Calculated properties

When a regular C-C bond near the SiO2/4H-SiC interface (polar faces, model 4) (1.1 Å from the SiO2/4H-SiC(0001) Si-face interface (interface 1), on the 4H-SiC side) is calculated with TASK (remark: one site in one model; one charge is only metastable; the same calculation in HSE06 missed its lab check), the transition level above valence band of 4H-SiC (0/-1) is 3.89 eV, the transition level above valence band of 4H-SiC (0/-2) is 3.61 eV and the transition level above valence band of 4H-SiC (-1/-2) is 3.33 eV. We ran HISS on an O vacancy near the interface of Al2O3 on 4H-SiC(0001) (4.8 Å into the amorphous Al2O3 from interface 1, the Si face, (0001), of 4H-SiC against Al2O3, at a site bonded to 4 Al) (remark: one site in one model; a metastable level in HSE06; the same calculation in HSE06 missed its lab check) and found that its transition level above valence band of 4H-SiC (+1/0) is 1.82 eV.